Computed values

[MACE-MPA-0 (machine-learned potential)] Ba1 La2 Mg1 O5 [Immm] (remark: without LO-TO splitting): highest phonon wavenumber at q = 0 (without LO–TO splitting) = 656 cm^-1
[r2SCAN meta-GGA] Mg1 Se1 [I-43m]: average volume per atom = 32.9 Å³/atom